Task: estimate the PBEsol result for NiZnO$_{2}$ [Pmmm].
Answer: bulk modulus 204 GPa

Task: estimate the PET-OMat-S (machine-learned potential) result for La12Ga3Al [P4/mmm].
Answer: lowest optical phonon at the zone centre (negative if imaginary) 12.83 cm⁻¹

Q: What does vdW-DF3-opt2 give for Ruddlesden-Popper HfSr$_{2}$O$_{4}$ [I4/mmm]?
A: The volume is 15.2 Å³ per atom.

Task: estimate the r2SCAN result for SnCa$_{2}$O$_{4}$ [Fddd] (at the lattice parameters of Sr$_{2}$SnO$_{4}$).
Answer: calculated smallest direct gap 2.759 eV
As measured, unstrained SnCa2O4 (Pbam) has a band gap of 5.05 eV.